{"formula": "Sn(tBu)(NMe2)3 adsorbed on bare Cu(111)", "case": "molecular adsorption, coverage 0.67 nm⁻²", "xc": "r2SCAN+rVV10", "remark": "partly dissociated, with a bond stretched by over 18%; at best metastable, as a reacted form is lower in r2SCAN+rVV10", "shortest bond from adsorbate Sn to surface Cu [Å]": 2.56, "shortest bond from adsorbate N to surface Cu [Å]": 2.06, "largest change in Sn-N bond length on adsorption [Å]": 0.377, "largest change in Sn-C bond length on adsorption [Å]": 0.107, "largest change in C-N bond length on adsorption [Å]": 0.019}
{"formula": "first transition state in the aqueous cleavage of the Si-H bond of Si(OSiH3)2(SiH3)-H (a cluster model of silicon's native oxide) by OH⁻", "case": "3 further explicit waters, etchant at 1 mol/L, associative path; at this point: Si-O forms and H transfer", "xc": "ωB97M-V/SMD//B3LYP-D4", "Si-H Wiberg bond order (bond to the leaving group)": 0.87, "intrinsic atomic orbital charge on the central Si [e]": 1.22, "intrinsic atomic orbital charge on the leaving H [e]": -0.18, "Si-O Wiberg bond order (forming bond)": 0.11}
{"formula": "O vacancy decorated with NH near the interface of amorphous SiO2 on amorphous InGaZnO4", "case": "5.6 Å deep in a-SiO2, measured from interface 1", "xc": "r2SCAN", "remark": "one site in one model; not checked against measurements", "passivation reaction energy (negative if exothermic) exchanging atoms with N2 molecules and H2 molecules (Fermi level at mid-gap of amorphous InGaZnO4) [eV]": 0.60, "passivation reaction energy (negative if exothermic) from NH3, releasing H2 (Fermi level at mid-gap of amorphous InGaZnO4) [eV]": 1.59}
{"formula": "formation of Mo(NH)(OH)Cl2* and O* from MoO(NH)(OH)Cl2* on the Mo/N-terminated β-Mo2N(001) slab", "xc": "harmonic transition-state theory on rev-vdW-DF2", "remark": "this method missed its lab check on barriers; the program warned about an electronic state", "log10 of the backward rate constant in s⁻¹ (300 °C, per site at unit coverages)": -0.3}
{"formula": "RhSi", "sg": "P213", "case": "free-standing 0.46 nm diameter [100] nanowire, 6 atoms per repeat, as Rh3Si3, 300 K, current along the wire", "xc": "PBEsol on rescaled r2SCAN geometries", "remark": "not checked against measurements; partly reconstructed from the ideal cut", "ballistic conductance [G₀]": 3.00, "ballistic conductance per cross-sectional area [×10¹⁵ S/m²]": 1.42, "ratio to the bulk's ballistic conductance per area": 14.4, "ratio to the bulk's conductivity (at the same constant relaxation time)": 28.1}
{"formula": "melt-quenched amorphous InGaZnO4 (quench rate 270 K/ps)", "case": "O atom (bonded to 2 In, 1 Ga and 1 Zn; 3.88 Å from the defect) at an O vacancy (charge 0; the missing O was bonded to 1 In, 1 Ga and 2 Zn; nearest metals Zn at 1.8 Å, Ga at 1.9 Å, In at 2.0 Å, Zn at 2.5 Å and Zn at 3.7 Å)", "xc": "LAK on r2SCAN geometries", "remark": "such values missed their lab check; a learned potential made the glass", "quadrupole coupling C_Q of ¹⁷O [MHz]": 2.33}
{"formula": "Ta at the Σ5 (210)[001] symmetric tilt grain boundary in fcc Ir", "case": "one solute atom per 0.83 nm²", "xc": "r2SCAN", "remark": "not checked against measurements; the fracture surfaces are metastable", "free-surface segregation energy from a substitutional site in bulk Ir (negative if bound) (solute at its most stable site on either fracture surface) [eV]": -0.31}
{"formula": "W(110) under 1.5% of biaxial compression", "xc": "r2SCAN+rVV10", "work function [eV]": 5.1}
{"formula": "gas-phase ion-pair dissociation e⁻ + PtOF2 → PtOF⁺ + F⁻ + e⁻", "xc": "CCSD(T)//ωB97X-D3(BJ)", "remark": "not checked against measurements; spin-contaminated", "thermochemical threshold energy at 0 K [eV]": 10.16}
{"formula": "bare Si(100), with buckled dimers (p(2×2))", "case": "surface Si atom (bonded to 3 Si, and to Si of the adsorbate; 0.2 Å below the adsorbate-free surface's top heavy atom) beside reacted SiMe3F (split into C3H9Si (on Si) and F (on Si)), coverage 0.85 per nm²", "xc": "r2SCAN ΔSCF on r2SCAN+rVV10 geometries", "remark": "its lab check passed, but had no case like this; other products may be lower", "core-level Si 2p3/2 binding energy (from the vacuum level of the adsorbate-free surface, calibrated to one measured line) [eV]": 104.14, "core-level Si 2p3/2 binding-energy shift (relative to the substrate's own line) [eV]": -0.11, "initial-state part of the Si 2p3/2 shift (relative to the substrate's own line) [eV]": -0.22, "final-state (screening) part of the Si 2p3/2 shift (relative to the substrate's own line) [eV]": 0.11}
{"formula": "gas-phase reaction CHI3 → CI3 + H", "xc": "ωB97M(2)//PBE0-D3(BJ)", "bond dissociation enthalpy at 298 K [kJ/mol]": 383.5}
{"formula": "polar orthorhombic (Pca21) ZrO2 with Al on 6.25% of the cation sites and compensating vacancies on 1.56% of the O sites", "case": "(001) film, -2% biaxial strain, Zr30Al2O63 SQS cell, single domain, axis 1 = long axis, axis 3 ∥ P (fluorite reference)", "xc": "PBEsol", "remark": "not checked against measurements", "elastic constant C11 [GPa]": 382, "elastic constant C22 [GPa]": 387, "elastic constant C33 [GPa]": 409, "elastic constant C23 [GPa]": 148, "elastic constant C13 [GPa]": 123, "elastic constant C12 [GPa]": 178}
{"formula": "zinc-blende InP", "sg": "F-43m", "case": "Sb on P's site, with the pure elements as reservoirs", "xc": "r2SCAN+rVV10 with HSE06 band edges", "remark": "not checked against measurements", "formation energy with Fermi level in mid gap [eV]": 0.67, "most stable charge with Fermi level in mid gap [e]": 0.00}
{"formula": "CuCl2(001) surface", "case": "reaction Cu(HCOO)* + Cl* → Cu vacancy + CuCl(HCOO)(g) at a top Cu atom (originally bonded to 4 Cl), lateral cell area of 1.67 nm²", "xc": "rev-vdW-DF2//r2SCAN+rVV10", "remark": "not checked against measurements; a lower magnetic state may exist; its electronic state is in doubt", "desorption energy of the etch product [eV]": 2.38}
{"formula": "the gas-phase reaction MoHCp(CO)3 → MoCp(CO)3 + H", "xc": "r2SCAN+rVV10//PBE0-D3(BJ)", "remark": "not checked against measurements", "reaction enthalpy at 298 K [kJ/mol]": 275.8}
{"formula": "clean GaAs(001)-β2(2×4)", "case": "reaction SiH4(g) → SiH3* + H* (dissociative adsorption; SiH3 goes to the As atom and H to the Ga atom) at a threefold atom at the trench's edge and the dimer atom that it bears (bare Ga and bare As), 2.55 nm² cell", "xc": "transition-state theory on RPBE//r2SCAN+rVV10", "remark": "r2SCAN+rVV10 missed its lab check on barriers", "log10 of the rate of crossing the barrier in s⁻¹ (from the gas at 1 Torr, per free site, 400 °C)": -6.3, "log10 of the rate of crossing the barrier in s⁻¹ (from the gas at 1 Torr, per free site, 550 °C)": -4.6, "log10 of the rate of crossing the barrier in s⁻¹ (from the gas at 1 Torr, per free site, 700 °C)": -3.4}